compound	case	theory	remark	result
dissociation of adsorbed SiHCl3 into SiHCl2* and Cl* on Si-terminated TaSi2(10-12) bearing 7.9 CH3 per nm²	in-plane cell area 1.53 nm²	harmonic transition-state theory on rev-vdW-DF2	this method missed its lab check on clean surfaces' barriers; the surface itself rearranges; the layer has a lower arrangement that the search missed; the barrier may be too high, as the path starts above the reactants' lowest state; the layer rearranges into a higher form than its reference, and a lower one may exist; the barrier may be too low, as DFT didn't follow the whole path	log10 of the forward rate coefficient in s⁻¹ at 200 °C -6.4; log10 of the forward rate coefficient in s⁻¹ at 300 °C -3.0; log10 of the forward rate coefficient in s⁻¹ at 400 °C -0.6
CH3OH(ads) → CH3O(ads) + H(ads) on Ir(111) at a PF3 precoverage of 2.9 nm⁻²	in-plane cell area 1.03 nm²	rev-vdW-DF2	-	O-H bond length in the transition state (breaking bond) 1.45 Å; absolute value of the transition-state imaginary frequency, frozen slab 948 cm^-1; net adsorbate charge at the transition state from Bader analysis -0.18 e; E_ZPE(TS) − E_ZPE(IS) -0.20 eV
regular Si-Si bond adjacent to the SiO2-on-relaxed-Si0.5Ge0.5(001) interface	0.7 Å into the Si0.5Ge0.5 from interface 2, at a site bonded to 1 Ge + 1 O + 2 Si, Fermi level at the VBM of Si0.5Ge0.5	DFT (r2SCAN)	one site in one model; not checked against measurements	charge-state 0 formation energy measured from the as-built neutral site 0.00 eV
second transition state in the aqueous oxidation of the Si-P bond of Si(OH)3-PH2 (a cluster model of phosphorus-doped silicon) by HO2⁻	3 further explicit waters, etchant at 1 mol/L, multistep oxidation; at this point: Si-P breaks	B3LYP-D4/C-PCM	-	Si-P bond distance (bond to the leaving group) 3.000 Å; imaginary frequency (absolute value) 142 cm^-1
incoming N atom adsorbed on Mo(110) with 3.6 PF3 per nm² already on the surface	in-plane cell area 1.12 nm²	rev-vdW-DF2	-	nearest-neighbour N_ads–Mo_surf distance 1.94 Å
the gas-phase dissociative electron attachment e⁻ + Cu(nacnac)(PF3) → Cu(nacnac) + PF3⁻	nacnac: N,N'-dimethyl-2,4-pentanediiminato	r2SCAN-D4//ωB97X-D3(BJ)	not checked against measurements	thermodynamic threshold energy at 0 K 1.78 eV
reaction Sc(Me-amd)3* + H* → Sc(Me-amd)2* + HMe-amd* on Sc/Si-terminated ScSi(010) (axes c < a < b)	HMe-amd: N,N'-dimethylacetamidine, Me-amd: N,N'-dimethylacetamidinate	harmonic transition-state theory on rev-vdW-DF2	this method missed its lab check on barriers; the saddle is only one stage's, and another may be higher; DFT didn't follow the whole path	log10 of the forward rate constant in site⁻¹ s⁻¹ at 200 °C and unit coverages -3.4; log10 of the forward rate constant in site⁻¹ s⁻¹ at 300 °C and unit coverages -0.6; log10 of the forward rate constant in site⁻¹ s⁻¹ at 400 °C and unit coverages 1.4; log10 kb (s⁻¹ per site, unit coverages) at 300 °C 4.1
splitting of surface-bound BH2N(C(CH3)(NCH3))(CH3) into surface-bound BHN(C(CH3)(NCH3))(CH3) and one hydrogen adatom on the (10-11) face of ruthenium	-	harmonic transition-state theory on RPBE//rev-vdW-DF2	-	log10 kb (s⁻¹ per site, unit coverages) at 300 °C 8.4; log10 of the reactive sticking coefficient at 300 °C 0.0